Simulation summary

Crystal & Space group & System & Theory & Remark & Defect formation energy [eV] \\
\hline
Ag1 Ge1 In1 O4 & #82 & neutral Ge monovacancy, vs. pure elements, 28 atoms/cell & MACE-MPA-0 (machine-learned potential) & - & 8.8 \\
C1 Hf1 N3 Ti3 & #221 & neutral N self-interstitial, vs. pure elements, 32 atoms/cell & r2SCAN+SOC & - & 2.9 \\
Mo3 S6 Se2 Ti1 & #25 & neutral Se monovacancy, vs. pure elements, 48 atoms/cell & HSE06+D3(BJ) & doubtful: it includes the strain energy of another functional's geometry & 3.6 \\
ordered W$_{1.5}$Mo$_{0.5}$C & #10 & neutral C monovacancy (site 2 of 4), vs. pure elements, 36 atoms/cell & r2SCAN & - & 0.7 \\
Hf3 S2 Se1 Te3 & #157 & neutral Se-on-Te antisite, vs. pure elements, 27 atoms/cell & LDA & doubtful: it includes the strain energy of another functional's geometry & -0.7 \\
Ag1 Cu9 & #65 & neutral interstitial C, 50-atom supercell, Cu-rich conditions & PBEsol & - & 2.3 \\
Ba2 In2 O5 & #15 & neutral Ba monovacancy (site 2 of 2), vs. pure elements, 36 atoms/cell & HSE06 & doubtful: it includes the strain energy of another functional's geometry & 8.9 \\
Bi2 Na1 O6 Sc1 & #146 & neutral Sc-on-Bi antisite (site 2 of 2), vs. pure elements, 30 atoms/cell & HSE06 & - & -6.3 \\
Hf1 Si4 Ti1 Zr4 & #83 & neutral Ti-on-Zr antisite, vs. pure elements, 30 atoms/cell & r2SCAN & - & 0.5 \\
Al1 In2 Mg9 & #123 & neutral Al self-interstitial, vs. pure elements, 48 atoms/cell & optB86b-vdW & doubtful: it includes the strain energy of another functional's geometry & 1.4 \\
ordered GaP$_{0.875}$As$_{0.125}$ & #1 & neutral Ga monovacancy (site 5 of 8), vs. pure elements, 32 atoms/cell & PBEsol & - & 4.2 \\
Co2 Cu1 O4 & #227 & neutral O monovacancy, vs. pure elements, 28 atoms/cell & r2SCAN & - & 3.7 \\
Ba3 Mg1 O1 & #221 & neutral O monovacancy, vs. pure elements, 40 atoms/cell & MACE-MPA-0 (machine-learned potential) & - & 5.4 \\
Ag2 Mg1 Se4 Ti1 & #82 & neutral Ti-on-Mg antisite, vs. pure elements, 32 atoms/cell & LDA & doubtful: it includes the strain energy of another functional's geometry & 1.5 \\
Cd2 Cs1 K1 P2 & #164 & neutral P monovacancy, vs. pure elements, 24 atoms/cell & MACE-MPA-0 (machine-learned potential) & - & 2.0 \\
Al1 F1 O4 Se1 & #2 & neutral F monovacancy, vs. pure elements, 28 atoms/cell & WC & doubtful: it includes the strain energy of another functional's geometry & 4.7 \\
Ge1 Ir1 Ti1 & #62 & neutral Ti monovacancy, vs. pure elements, 24 atoms/cell & PBEsol & - & 2.8 \\
Y3PtAu2In3 & P31m & neutral Y-on-In antisite, 27-atom cell, from the pure elements & PBEsol & - & 0.5 \\
YTaO4 & Pmn21 & neutral Y vacancy, 24-atom cell, from the pure elements & HSE06 & - & 13.2 \\
Bi1 In1 Te3 & #2 & neutral Bi-on-Te antisite (next to 3 Bi), vs. pure elements, 30 atoms/cell & PET-OMAD-S+D3(BJ) (machine-learned potential) & - & 0.7 \\
Br1 Cl2 I1 Mn2 & #8 & neutral Br-on-I antisite, vs. pure elements, 24 atoms/cell & r2SCAN & doubtful: it includes the strain energy of another functional's geometry & -0.8 \\
Pt1 Rh1 Si1 & #216 & neutral Pt-on-Rh antisite, vs. pure elements, 48 atoms/cell & PBEsol & - & -0.1 \\
ordered AlP$_{0.2}$Sb$_{0.8}$ & #82 & neutral Sb-on-P antisite, vs. pure elements, 40 atoms/cell & r2SCAN & - & 0.9 \\
Ag1 Sb1 Te2 & #164 & neutral Ag-on-Sb antisite (site 1 of 2), vs. pure elements, 36 atoms/cell & HSE06 & doubtful: it includes the strain energy of another functional's geometry & -1.0 \\
Cu1 La1 Mg1 Zn1 & #216 & neutral Mg monovacancy, vs. pure elements, 32 atoms/cell & r2SCAN+rVV10+SOC & doubtful & 1.8 \\
Al7 Ni1 & #225 & neutral Al monovacancy (next to 12 Al), 64-atom supercell, Al-rich conditions & r2SCAN & - & 0.6 \\
Cs2MgFeC6N6 & Fm-3m & neutral C vacancy, 32-atom cell, from the pure elements & PET-OMat-S (machine-learned potential) & - & 3.4 \\
Au2 Sb1 Sr2 & #12 & neutral Sb monovacancy, vs. pure elements, 30 atoms/cell & PBEsol & doubtful: it relaxed to a cell whose proportions differ from the given one's by over 8% & 2.1 \\
Mo4 S5 Se1 Te2 & #6 & neutral interstitial Li, vs. pure elements, 24 atoms/cell & rev-vdW-DF2 & doubtful: it includes the strain energy of another functional's geometry & -0.7 \\
Ba1 Ga2 Si2 & #63 & neutral interstitial O, vs. pure elements, 30 atoms/cell & r2SCAN & - & -3.7 \\
Mo4 V5 & #139 & neutral Mo-on-vanadium antisite (next to 4 Mo and 4 V), 27-atom supercell, Mo-rich conditions & r2SCAN & - & -0.4 \\
Al6 Sr5 & #187 & neutral Sr monovacancy (16-fold site), 33-atom supercell, Al-rich conditions & r2SCAN+SOC & doubtful: it includes the strain energy of another functional's geometry & 0.9 \\